Simulation summary

[r2SCAN molecular dynamics] Si(111), with one H on each top Si atom, then modified (added H: 5.2 per nm²), recoil ejection of SiH3 from the surface, recoil group: whole SiH₃, direction: outward normal, surface attachment: 1 Si-Si bond, depth of group's Si below highest atom: 0.55 Å, cell: 1.15 nm², temperature: 0 K (remark: not checked against measurements): estimated asymptotic outward kinetic energy of SiH₃ for an initial recoil energy of 3.931 eV = 0.17 eV, estimated asymptotic outward kinetic energy of SiH₃ for an initial recoil energy of 4.395 eV = 0.75 eV